An O monovacancy in LaTaO$_{4}$ [P2$_{1}$] was studied in r2SCAN, against HSE06's band edges, where its O vacancy's donor level below the conduction-band bottom equals 0.41 eV and its defect's deepest level, from the nearer band edge equals 0.81 eV.

WMnIr6 [P-6m2] was studied in r2SCAN, where its largest atomic moment equals 3.55 μB, its magnetisation equals 0.00 T, its size of the spin polarisation at Fermi level equals 0.00 % and its lead of parallel spins over the best other order equals -118 meV per magnetic atom.

Within r2SCAN, K$_{3}$CaHP$_{2}$O$_{8}$(001) [C2/m] (terminated at a different atomic plane) (remark: may be polar) is found to have a surface energy of 1.6 J/m2.

cubic ZnO$_{2}$ was studied in PBEsol, where its shear modulus equals 68 GPa and its Young's modulus equals 179 GPa.